1. UIrSi₃ in No. 107, neutral antisite Si on the Ir sublattice (Si_Ir), calculated in a cell of 25 atoms: r2SCAN density of states within about 0.4 eV of the Fermi level 0.526 states/eV per atom, spin polarisation near the Fermi level 44.80 %, net spin moment of the cell 13.69 μB, largest spin moment on one atom 2.520 μB
2. Y₄ScS₅ in No. 139: LDA density of states within about 0.4 eV of the Fermi level 0.484 states/eV per atom
3. LaCu₂GaGe in No. 107, neutral antisite Ga on the La sublattice (Ga_La), calculated in a cell of 25 atoms: HSE06 density of states within about 0.4 eV of the Fermi level 0.296 states/eV per atom
4. HfTi₇C₂N₂ in No. 25: PBEsol density of states within about 0.4 eV of the Fermi level 0.582 states/eV per atom
5. MoPd₃ in No. 139, neutral antisite Mo on the Pd sublattice (Mo_Pd) (site 2 of 2), calculated in a cell of 36 atoms: mBEEF density of states within about 0.4 eV of the Fermi level 0.782 states/eV per atom
6. In₃Te₄ in No. 166: rVV10 density of states within about 0.4 eV of the Fermi level 0.308 states/eV per atom
7. BaPt₂Ga₂ in No. 139: HSE06 density of states within about 0.4 eV of the Fermi level 0.457 states/eV per atom
8. LaAuZn₂In in No. 119, substitutional Mg impurity at the In site (Mg_In), 1 out of 5: PBEsol density of states within about 0.4 eV of the Fermi level 0.659 states/eV per atom